First-principles data

With DFT (r2SCAN), we obtain for a Zn atom (bonded to 4 O; 2.42 Å from the defect) at interstitial H (charge +1; as a hydroxyl; nearest metals Zn at 2.4 Å, Zn at 2.5 Å, Zn at 2.6 Å, In at 2.7 Å and Zn at 2.9 Å) in InGaZnO4 in the amorphous phase (remark: such values missed their lab check; a learned potential made the glass; includes a lasting rearrangement of the glass) a quadrupole coupling C_Q of ⁶⁷Zn of -18.4 MHz and a field-gradient asymmetry η of 0.56.